First-principles data

crystal & space group & system & expt. & method & work function φ [eV] \\
\hline
ZrTa4C5 & C2/m & (100) surface, 18.3 Å film & Ta0.8Zr0.2C (alloy): work function 4.01 eV (polycrystal, 1800 K, effective work function for A = 120 A/cm2/K2, vacuum hot-pressed, thermionic emission) & r2SCAN meta-GGA & 4.5 \\
(110) Ti2AgCu surface & P4mm & 4.5 Å film & - & DFT (PBEsol) & 4.2 \\
(010) AuIn2Sn2 surface & Fmm2 & 4.9 Å film & - & DFT (PBEsol) & 4.3 \\
(001) HfTiSi4 surface & P2/c & 6.0 Å film & - & DFT (PBEsol) & 4.7 \\
TaSi3C4 & P3m1 & (11-20) surface, 4.7 Å film & - & DFT (PBEsol) & 4.7 \\
(111) Cu surface & Fm-3m & 8.4 Å film & work function 4.85 eV ((111) face) & DFT-LDA & 5.2 \\
FeNiI4 & - & isolated sheet & - & revPBE & 4.8 \\
(100) WGeSi surface & C2/m & 8.3 Å film & - & DFT (PBE) & 4.6 \\
(100) TiTa surface & Cmmm & 6.5 Å film & - & DFT (PBEsol) & 3.6 \\
(001) Nb4AlTe8 surface & F-43m & 16.9 Å film & - & RPBE & 4.7 \\
(110) MnFe2Ni surface & Pmmm & 4.1 Å film & - & DFT (PBEsol) & 4.3 \\
AlB2-type HfB2 & P6/mmm & (11-20) surface, 9.4 Å film & HfB2 (P6/mmm): work function 3.5 eV (thermionic emission) & DFT (PBEsol) & 4.4 \\